Task: estimate the r2SCAN+rVV10 result for S adsorbed on clean Cu(111), coverage 18.2 nm⁻² (0.66 nm² cell) (remark: a rebuilt layer, which a real surface needn't reach; from a provisional projection).
Answer: pre-modification mean ICOHP of intact back bonds to Cu for lifted surface Cu coordinated by 3 added S -0.90 eV and average ICOHP per intact back bond to Cu on the modified surface (raised surface Cu coordinated by 3 added S) -0.44 eV